First-principles data

RhAlO₃ [P6₃/mmc], O-site N (N_O) (4-fold site), 16.7% N
functional: DFT (PBEsol)
remark: doubtful: the moment doesn't fit the electron count, so bands are partly filled on this k-mesh
net spin moment of the cell: 0.632 μB
largest spin moment on one atom: 0.322 μB

ordered In₀.₅Ga₀.₅N [Cm], neutral interstitial Ga (Gaᵢ), 36-atom cell, from the pure elements
functional: DFT (r2SCAN)
defect formation energy: 6.02 eV